Calculated properties

transition-state theory on ωB97M-V//r2SCAN+rVV10 predicts that RuO4 adsorbed on a full inhibitor layer of HCOOH (bound by HCOOH + OH* → CHO2* + H2O; 1.4 per nm²), less one molecule per cell, on methylated amorphous SiO2 (a model of SiOCH), with 2.8 Si-CH3 and 1.4 OH per nm² (1.45 nm² cell) (remark: not checked against measurements; one patch of a glass that a learned potential made; the slab may have a lower form; with estimated vibrations) has an Arrhenius E$_a$ for molecular desorption at 250 °C of 0.45 eV, a log10 of the rate constant for non-dissociative desorption in s⁻¹ at 150 °C of 10.0, a log10 of the rate constant for non-dissociative desorption in s⁻¹ at 250 °C of 11.1 and a log10 of the rate constant for non-dissociative desorption in s⁻¹ at 350 °C of 11.8.
transition-state theory on optB88-vdW//r2SCAN+rVV10 predicts that bis(cyclopentadienyl)dihydridomolybdenum adsorbed on a full inhibitor layer of bis(dimethylamino)dimethylsilane (bound by SiMe2(NMe2)2 → SiC4H12N* + C2H6N*; 1.1 per nm²) on bare TiN(100) (1.78 nm² cell) (remark: not checked against measurements; its electronic state is in doubt; with estimated vibrations) has an Arrhenius E$_a$ for molecular desorption at 250 °C of 0.70 eV, a log10 of the rate constant for non-dissociative desorption in s⁻¹ at 150 °C of 8.7, a log10 of the rate constant for non-dissociative desorption in s⁻¹ at 250 °C of 10.3 and a log10 of the rate constant for non-dissociative desorption in s⁻¹ at 350 °C of 11.3.
transition-state theory on r2SCAN+rVV10 predicts that WCl5 adsorbed on a full inhibitor layer of butanethiol (bound by BuSH → C4H9* + S* + ½ H2; 2.7 per nm²), less one molecule per cell, on clean W(110) (1.48 nm² periodic slab model) (remark: not checked against measurements; with estimated vibrations) has an Arrhenius E$_a$ for molecular desorption at 400 °C of 4.83 eV, a log10(A$_{des}$ / s⁻¹) for molecular desorption at 400 °C of 17.6, a log10 of the rate constant for non-dissociative desorption in s⁻¹ at 250 °C of -29.0, a log10 of the rate constant for non-dissociative desorption in s⁻¹ at 400 °C of -18.6 and a log10 of the rate constant for non-dissociative desorption in s⁻¹ at 550 °C of -12.0.
transition-state theory on optB88-vdW//r2SCAN+rVV10 predicts that tetrakis(tert-butoxo)hafnium adsorbed on a full inhibitor layer of trimethoxy(propyl)silane (bound by Si(nPr)(OMe)3 → SiC6H15O3* + ½ H2; 1.9 per nm²), less one molecule per cell, on clean Ru(0001) (1.57 nm² periodic slab model) (remark: not checked against measurements; with estimated vibrations) has an Arrhenius E$_a$ for molecular desorption at 250 °C of 1.42 eV, a log10 of the rate constant for non-dissociative desorption in s⁻¹ at 150 °C of 3.9, a log10 of the rate constant for non-dissociative desorption in s⁻¹ at 250 °C of 7.1 and a log10 of the rate constant for non-dissociative desorption in s⁻¹ at 350 °C of 9.3.
transition-state theory on ωB97M-V//r2SCAN+rVV10 gives methanethiol adsorbed on amorphous Al$_2$O$_3$ surface with an OH density of 7.2 nm⁻² (1.11 nm² periodic slab model) (remark: not checked against measurements; one patch of a glass that a learned potential made; the slab has a lower form) an Arrhenius E$_a$ for molecular desorption at 250 °C of 0.67 eV, a log10 of the rate constant for non-dissociative desorption in s⁻¹ at 150 °C of 8.6, a log10 of the rate constant for non-dissociative desorption in s⁻¹ at 250 °C of 10.2, a log10 of the rate constant for non-dissociative desorption in s⁻¹ at 350 °C of 11.2 and a log10 of the rate constant for non-dissociative desorption in s⁻¹ at 450 °C of 11.9.
transition-state theory on rev-vdW-DF2//r2SCAN+rVV10 gives diethyl disulfide adsorbed on clean Mo(110) (1.12 nm² periodic slab model) (remark: this method missed its lab check on desorption) an Arrhenius E$_a$ for molecular desorption at 250 °C of 2.16 eV, a log10 of the rate constant for non-dissociative desorption in s⁻¹ at 150 °C of -8.2, a log10 of the rate constant for non-dissociative desorption in s⁻¹ at 250 °C of -3.3, a log10 of the rate constant for non-dissociative desorption in s⁻¹ at 350 °C of 0.1 and a log10 of the rate constant for non-dissociative desorption in s⁻¹ at 450 °C of 2.4.
transition-state theory on HSE06-D3(BJ)//r2SCAN+rVV10 predicts that (cyclopentadienyl)tris(dimethylamido)hafnium adsorbed on a full inhibitor layer of 1,3-dimethylimidazol-2-ylidene (bound by IMe + H* → C5H9N2*; 0.8 per nm²) on amorphous HfO2 with 6.7 OH per nm² (1.19 nm² cell) (remark: not checked against measurements; it binds more strongly between the inhibitors; one patch of a glass that a learned potential made; with estimated vibrations) has an Arrhenius E$_a$ for molecular desorption at 250 °C of 1.34 eV, a log10 of the rate constant for non-dissociative desorption in s⁻¹ at 150 °C of 8.1 and a log10 of the rate constant for non-dissociative desorption in s⁻¹ at 250 °C of 11.2.
transition-state theory on optB88-vdW//r2SCAN+rVV10 predicts that tetrakis(dimethylamido)hafnium adsorbed on a full inhibitor layer of iodoethane (bound by EtI → C2H5* + I*; 2.7 per nm²) on clean Cu(111) (1.48 nm² periodic slab model) (remark: not checked against measurements; with estimated vibrations) has an Arrhenius E$_a$ for molecular desorption at 250 °C of 0.78 eV, a log10 of the rate constant for non-dissociative desorption in s⁻¹ at 150 °C of 9.8, a log10 of the rate constant for non-dissociative desorption in s⁻¹ at 250 °C of 11.6 and a log10 of the rate constant for non-dissociative desorption in s⁻¹ at 350 °C of 12.8.
transition-state theory on rev-vdW-DF2//r2SCAN+rVV10 predicts that tricarbonyl(trimethylenemethane)ruthenium adsorbed on a full inhibitor layer of pivalic acid (bound by tBuCOOH + NH2* → C5H9O2* + NH3; 3.4 per nm²), less one molecule per cell, on amorphous Si$_3$N$_4$ surface with 4.3 NH$_2$ nm⁻² and 4.3 NH nm⁻² (1.16 nm² periodic slab model) (remark: not checked against measurements; one patch of a glass that a learned potential made; the slab has a lower form; with estimated vibrations) has an Arrhenius E$_a$ for molecular desorption at 250 °C of 0.52 eV, a log10 of the rate constant for non-dissociative desorption in s⁻¹ at 150 °C of 11.3 and a log10 of the rate constant for non-dissociative desorption in s⁻¹ at 250 °C of 12.5.
transition-state theory on r2SCAN+rVV10 gives TiCl4 adsorbed on a full inhibitor layer of aniline (bound by aniline + OH* → C6H6N* + H2O; 2.7 per nm²) on amorphous TiO2 with 4.1 OH per nm² (1.46 nm² cell) (remark: not checked against measurements; one patch of a glass that a learned potential made; with estimated vibrations) an Arrhenius E$_a$ for molecular desorption at 250 °C of 1.83 eV, a log10(A$_{des}$ / s⁻¹) for molecular desorption at 250 °C of 16.3, a log10 of the rate constant for non-dissociative desorption in s⁻¹ at 150 °C of -5.4, a log10 of the rate constant for non-dissociative desorption in s⁻¹ at 250 °C of -1.3 and a log10 of the rate constant for non-dissociative desorption in s⁻¹ at 350 °C of 1.6.